crystal & system & functional & remark & infrared intensity (per cell, field normal to the surface) [km/mol] \\
\hline
hydroxylated (101) face of α-cristobalite SiO$_{2}$ with 4.9 OH nm⁻² present as single silanols & band of the bend of OH bonded to B (mixed with the Si-O stretch of O bonded to B and Si; B-O stretch of O bonded to B and Si; the higher in wavenumber of 2 such; one mode per cell) at the reacting site before the step B-O-H* + HfCl4 → B-O-HfCl3* + HCl (earlier: BCl3 binds at O-H and loses Cl as HCl, then H2O replaces the grafted group's Cl with OH, releasing HCl (twice)), 1.6 nm² cell & rev-vdW-DF2 & not checked against measurements & 76 \\